With r2SCAN, we obtain for monoclinic ordered Ge1.5Sn1.5C in Cm, No. 8 a V/N of 20.4 Å3/atom.

Calculations on TaAg2 in Cmcm with PET-OMat-S (machine-learned potential) yield a formation energy per atom of 0.39 eV per atom.

Calculations on monoclinic Sr4S3O in C2/m, No. 12 with r2SCAN yield a mean clamped-ion dielectric constant of 4.271 and a direction-averaged n(0) of 2.067.

With HSE06, we obtain for tetragonal HfNbCu in P4/nmm, No. 129 a compression modulus of 138 GPa.